DFT results

Q: What does MACE-MPA-0 (machine-learned potential) give for NaLiTaNbO6 in R3?
A: The bulk modulus is 98 GPa.

Experimentally, Fe0.60Ni0.40 (alloy, Fm-3m) has a bulk modulus of 129 GPa (paramagnetic-state modulus).
Task: estimate the SevenNet-0 (machine-learned potential) result for Fe3Ni2 in No. 12.
Answer: bulk modulus 134 GPa

Q: What does PET-OMat-S (machine-learned potential) give for InGa3N2As2 in Pm?
A: The bulk modulus is 84 GPa.

Task: estimate the SevenNet-0 (machine-learned potential) result for Ti5CN4 in No. 71.
Answer: bulk modulus 285 GPa

Task: estimate the MACE-MPA-0 (machine-learned potential) result for LuThAl6 in No. 187.
Answer: bulk modulus 85 GPa

Q: What does GGA-PBE give for ordered Sc0.5Al0.5N in No. 123?
A: The bulk modulus is 212 GPa.

Q: What does SevenNet-l3i5+D3(BJ) (machine-learned potential) give for CdInAlO4 in R3m?
A: The bulk modulus is 157 GPa.

Task: estimate the GGA-PBEsol result for InAlO3 in No. 167.
Answer: bulk modulus 197 GPa

Q: What does GGA-PBEsol give for ScInAl2O6 in No. 146?
A: The bulk modulus is 204 GPa.

Q: What does PET-OMAD-S (machine-learned potential) give for HfZr2N3 in No. 164?
A: The bulk modulus is 251 GPa.

Task: estimate the PET-OMAD-S (machine-learned potential) result for Cd4S2TeSe in Pm.
Answer: bulk modulus 52 GPa

Task: estimate the MACE-MPA-0 (machine-learned potential) result for ordered Sn0.5Ge0.25Si0.25O2 in No. 5.
Answer: bulk modulus 17 GPa

Q: What does GGA-PBEsol give for InGa3C3 in No. 187?
A: The bulk modulus is 130 GPa.

Task: estimate the vdW-DF-cx result for TiSnF8 in No. 65.
Answer: bulk modulus 50 GPa

Q: What does MACE-MPA-0 (machine-learned potential) give for ordered In0.5Ga0.25Al0.25Sb in No. 156?
A: The bulk modulus is 44 GPa.

Q: What does SevenNet-l3i5 (machine-learned potential) give for ordered CdHf0.5Ti0.5O3 in No. 146?
A: The bulk modulus is 155 GPa.